Calculated properties

the titanium dioxide (112) (I41/amd)/zinc oxide (11-20) heterojunction was studied in r2SCAN+rVV10 with HSE06 band edges, where its valence band step from ZnO to TiO2 equals -0.350 eV and its conduction band step from ZnO to TiO2 equals 0.721 eV. Experiment gives the interface of TiO2 with ZnO a valence band offset of 0.57 eV (ZnO's edge is the higher, TiO2 is anatase) and a conduction band offset of 0.1 eV (ZnO's edge is the higher, nanostructure, ZnO nanosheets on rutile TiO2 nanowires, XPS and optical gaps).
Within a dielectric-dependent hybrid + spin-orbit coupling, the KTaxNb1−xO3 (x = 0.75)–lead hafnate heterointerface, (001) orientation, at the in-plane lattice constant of KTa0.75Nb0.25O3 is found to have a valence band step from PbHfO3 to KTa0.75Nb0.25O3 of -0.816 eV, a theoretical band gap of KTa0.75Nb0.25O3 of 3.45 eV and a theoretical band gap of PbHfO3 of 3.05 eV.